{"formula": "sodium sulfite (Na2SO3)", "sg": "No. 147", "case": "neutral vacant sodium site (Va_Na) (site 3 of 3), 36 atoms/cell", "xc": "r2SCAN", "avg. 1NN radial relaxation around the defect (+ outward, − inward) [Å]": 0.084, "maximum host-atom displacement [Å]": 0.257}